Calculations on an O atom (bonded to 1 In at 2.02 Å and 2 Hf at 2.11 to 2.12 Å; 2.4 Å from the defect's centre; 0.3 Å into the amorphous In3GaZn2O8 from the interface) at an O vacancy (charge 0; 0.7 Å into the amorphous In3GaZn2O8 from the interface) in a stack of amorphous In<sub>3</sub>GaZn<sub>2</sub>O<sub>8</sub> with an amorphous HfO<sub>2</sub> overlayer with r²SCAN ΔSCF on HSE06 geometries (remark: atoms' shifts narrowly missed their lab check; one small model of the interface) yield a core-level O 1s binding-energy shift (relative to the same atom without the defect) of 0.15 eV.
With r²SCAN ΔSCF, we obtain for an O atom (neighbours Ga at 1.97 Å (which has 5 O), In at 2.15 Å (6 O), Zn at 2.16 Å (4 O), Ga at 2.27 Å (5 O); 2.45 Å from the defect) at an O vacancy with one H 3.5 Å away (charge -1; as H on metal; the missing O was bonded to 1 Ga and 3 Zn; the metals nearest to the vacant site are Zn at 1.5 Å, Ga at 1.7 Å, Zn at 2.0 Å, In at 3.3 Å and Ga at 3.5 Å) in amorphous mixed oxide of indium, gallium and zinc in the atomic proportions 3:2:1 (remark: not checked against measurements; a learned potential made the glass; metals trap two of the electrons, and in HSE06 such forms are almost never as stable as charge +1; without the cell's charged background, about 0.2 eV higher per unit of positive charge) a core-level O 1s binding-energy shift (relative to its element's mean in the defect-free film) of -0.01 eV.
Calculations on an O atom (of a hydroxyl; neighbours Zn at 2.01 Å (which has 4 O), In at 2.08 Å (5 O), Zn at 2.30 Å (5 O); H at 1.000 Å; 1.0 Å from the defect) at interstitial H (charge -1; as a hydroxyl; nearest metals Zn at 2.5 Å, Zn at 2.6 Å, In at 2.7 Å, In at 2.7 Å and In at 2.8 Å) in amorphous In-Zn mixed oxide with a molar In-to-Zn ratio of 5:1 with HSE06 ΔSCF on r²SCAN geometries (remark: a learned potential made the glass; it may ionize in a larger cell; metals trap two of the electrons, and in HSE06 such forms are almost never as stable as charge +1; without the cell's charged background, about 0.2 eV higher per unit of positive charge) yield a core-level O 1s binding-energy shift (relative to its element's mean in the defect-free film) of 0.37 eV.
With HSE06 ΔSCF on r²SCAN geometries, we obtain for an O atom (neighbours Ga at 1.89 Å (which has 4 O), Ga at 1.90 Å (5 O), In at 2.33 Å (6 O), In at 2.48 Å (6 O)) in amorphous mixed oxide of indium, gallium and zinc in the atomic proportions 2:1:2 (sample 7, generated by quenching, no defect introduced) (remark: not checked against measurements; a learned potential made the glass) a core-level O 1s binding-energy shift (relative to its element's mean in the defect-free film) of 0.81 eV.
Calculations on a vacancy–Cl defect pair (V<sub>O</sub>–Cl<sub>O</sub>) in monoclinic ZrO<sub>2</sub> (charge +1, on the O site with 3 Zr at 2.05 to 2.16 Å, atom: O with 4 Zr at 2.06 to 2.31 Å, 4.4 Å from the defect) with r²SCAN ΔSCF (remark: such values missed their lab check) yield a core-level O 1s binding-energy shift (relative to the same site in the perfect crystal) of 0.54 eV, a core-level O 1s binding-energy shift (relative to the mean over O's sites in the perfect crystal) of 0.76 eV, an initial-state part of the O 1s shift (relative to the same site in the perfect crystal) of 0.50 eV and a final-state (screening) part of the O 1s shift (relative to the same site in the perfect crystal) of 0.04 eV.
Calculations on an O atom (neighbours Ga at 1.88 Å (which has 5 O), Zn at 1.99 Å (4 O), Ga at 2.09 Å (4 O), In at 2.24 Å (6 O); 3.84 Å from the defect) at interstitial H (charge -1; as H on metal; nearest metals Ga at 1.8 Å, In at 1.9 Å, Ga at 3.1 Å, Ga at 3.3 Å and Ga at 3.3 Å) in amorphous mixed oxide of indium, gallium and zinc in the atomic proportions 1:3:2 with HSE06 ΔSCF on r²SCAN geometries (remark: not checked against measurements; a learned potential made the glass; usually not the lowest form at this charge; includes a lasting rearrangement of the glass; without the cell's charged background, about 0.2 eV higher per unit of positive charge) yield a core-level O 1s binding-energy shift (relative to its element's mean in the defect-free film) of 0.01 eV.
Calculations on the O atom (of those within 4 Å) whose 1s level changes most at an O vacancy holding two H (charge 0) in amorphous In-Zn oxide (In:Zn = 1:5) with LAK ΔSCF on r²SCAN geometries (remark: not checked against measurements; a learned potential made the glass) yield a core-level O 1s binding-energy shift (relative to its element's mean in the defect-free film, mean over 6 sites) of -0.37 eV, a core-level O 1s binding-energy shift (relative to its element's mean in the defect-free film, lowest of 6 sites) of -0.83 eV, a core-level O 1s binding-energy shift (relative to its element's mean in the defect-free film, highest of 6 sites) of 0.19 eV and a scatter (1σ) of the core-level O 1s binding-energy shift (over 6 sites) of 0.36 eV.
With PBEsol ΔSCF on HSE06 geometries, we obtain for an O atom (bonded to 1 Ga at 1.74 Å and 1 Zn at 1.81 Å with an angle of 123°; 4.0 Å from the defect's centre; 0.8 Å into the amorphous InGa3Zn2O8 from the interface) at N on O's site with added H (charge +6; 1.6 Å into the amorphous InGa3Zn2O8 from the interface) in a stack of amorphous InGa<sub>3</sub>Zn<sub>2</sub>O<sub>8</sub> with an amorphous Al<sub>2</sub>O<sub>3</sub> overlayer (remark: atoms' shifts narrowly missed their lab check; one small model of the interface; includes a wider rearrangement of the stack; an unsure alignment) a core-level O 1s binding-energy shift (relative to the same atom without the defect) of 0.09 eV, an initial-state part of the O 1s shift (relative to the same atom without the defect) of 0.04 eV and a final-state (screening) part of the O 1s shift (relative to the same atom without the defect) of 0.05 eV.
With HSE06 ΔSCF, we obtain for an O atom (bonded to 2 Zr at 1.92 to 1.93 Å with an angle of 151°; 2.9 Å from the defect's centre; 2.9 Å into the amorphous ZrO2 from the interface) at an O vacancy (charge 0; 5.7 Å into the amorphous ZrO2 from the interface) in a stack of amorphous Al<sub>2</sub>O<sub>3</sub> with an amorphous ZrO<sub>2</sub> overlayer (remark: atoms' shifts narrowly missed their lab check; one small model of the interface; includes a wider rearrangement of the stack) a core-level O 1s binding-energy shift (relative to the same atom without the defect) of 0.10 eV.
Calculations on an O atom (bonded to 3 Hf at 1.97 to 2.07 Å; 2.5 Å from the defect's centre; 6.5 Å into the amorphous HfO2 from the other interface) at an O vacancy (charge 0; 5.1 Å into the amorphous HfO2 from the interface) in a stack of amorphous HfO<sub>2</sub> on single-layer MoS<sub>2</sub> with PBEsol ΔSCF on HSE06+D3(BJ) geometries (remark: atoms' shifts narrowly missed their lab check; one small model of the interface) yield a core-level O 1s binding-energy shift (relative to the same atom without the defect) of 0.06 eV, an initial-state part of the O 1s shift (relative to the same atom without the defect) of 0.19 eV and a final-state (screening) part of the O 1s shift (relative to the same atom without the defect) of -0.13 eV.
Calculations on an O atom (neighbours Ga at 1.89 Å (which has 4 O), Zn at 1.93 Å (4 O), Zn at 1.96 Å (4 O); 2.8 Å from the defect) at an O vacancy holding one H (charge -1; as H on metal; the missing O was bonded to 1 Ga and 2 Zn; nearest metals Zn at 1.2 Å, Zn at 1.8 Å, Ga at 1.9 Å, Zn at 3.3 Å and Ga at 3.8 Å) in amorphous InGaZnO4 of low density (5.53 g/cm³) with HSE06 ΔSCF on r²SCAN geometries (remark: not checked against measurements; a learned potential made the glass; it may ionize in a larger cell; metals trap two of the electrons, and in HSE06 such forms are almost never as stable as charge +1; without the cell's charged background, about 0.2 eV higher per unit of positive charge) yield a core-level O 1s binding-energy shift (relative to its element's mean in the defect-free film) of -0.35 eV.
Calculations on an O atom (neighbours Zn at 1.99 Å (which has 4 O), Zn at 2.01 Å (4 O), Zn at 2.01 Å (4 O), In at 2.08 Å (4 O); 2.63 Å from the defect) at an O vacancy (charge 0; the missing O was bonded to 2 In and 1 Zn; nearest metals In at 1.6 Å, Zn at 1.6 Å, In at 2.1 Å, Zn at 2.9 Å and Zn at 3.2 Å) in amorphous In-Zn oxide (In:Zn = 1:2) with HSE06 ΔSCF on r²SCAN geometries (remark: not checked against measurements; a learned potential made the glass) yield a core-level O 1s binding-energy shift (relative to its element's mean in the defect-free film) of -0.11 eV.